{"formula": "Al₂GeTe", "sg": "I4̄2d, No. 122", "case": "(101) slab, outermost layer half a plane of Al, subsurface Te", "xc": "r²SCAN+rVV10", "position of filled surface states above the valence band edge [eV]": 0.32, "offset of the empty surface band minimum below the bulk CBM [eV]": 0.40, "directionally averaged tensile surface stress [N/m]": 2.0}